First-principles data

According to DFT-r2SCAN, YbAg3P2S8 in C2/c has a V/N of 22 Å3/atom.

At the r2SCAN + SOC level, FeCo2Ga4 in I4/mmm shows a magnetocrystalline anisotropy K of 0.82 MJ/m³ and a magnetocrystalline anisotropy energy of 0.16 meV per magnetic atom.